With transition-state theory on optB88-vdW//r2SCAN+rVV10, we obtain for the reaction HfCp(NMe2)3 → Hf(C5H5)(NMe2)2* + NMe2* (HfCp(NMe2)3 = (cyclopentadienyl)tris(dimethylamido)hafnium) at a full inhibitor layer of benzenethiol (bound by PhSH → C6H5* + S* + ½ H2; 2.0 per nm²) on clean W(110) (supercell area 1.48 nm², p_gas = 10 Pa) (remark: not checked against measurements; the inhibitors move aside, over an unknown barrier; the product can fall back, so it assumes a further step that takes 1 s; with estimated vibrations) a log10 of the net rate per site in s⁻¹, ignoring competing reactions (150 °C) of -26.8, a log10 of the net rate per site in s⁻¹, ignoring competing reactions (250 °C) of -25.5 and a log10 of the net rate per site in s⁻¹, ignoring competing reactions (350 °C) of -24.6.

With r2SCAN-D4//ωB97X-D3(BJ), we obtain for the ionizing collision of an electron with a free TeF6 molecule producing TeF5 + F⁺ + 2e (remark: not checked against measurements) a thermochemical threshold energy at 0 K of 21.68 eV.

With LC-ωPBE-D3(BJ)/SMD//B3LYP-D4, we obtain for Ge–O bond cleavage in GeH3-OH by HF with H3O⁺ in aqueous solution (associative route in 1 M pre-associated etchant with 3 extra explicit solvent waters) (remark: this method missed its lab check; in ωB97M-V/SMD it lies below a neighboring minimum, so is no barrier from that side) a Gibbs energy of the first transition state relative to the separated reactants (Ge-F forms and H transfer, 25 °C) of 16.8 kJ/mol.

Calculations on rubidium copper sulfide (RbCu4S3) (space group P4/mmm) (r2SCAN-relaxed structure) with HSE06 + Boltzmann transport with a constant mean free path (remark: not checked against measurements) yield a transverse orbital magnetoresistance Δρ/ρ (averaged over three axes, with field times mean free path at 100 T nm) of 0.58 %, a transverse orbital magnetoresistance Δρ/ρ (averaged over three axes, with field times mean free path at 1000 T nm) of 20 %, a longitudinal orbital magnetoresistance Δρ/ρ (averaged over three axes, with field times mean free path at 100 T nm) of 0.12 % and a longitudinal orbital magnetoresistance Δρ/ρ (averaged over three axes, with field times mean free path at 1000 T nm) of 1.6 %.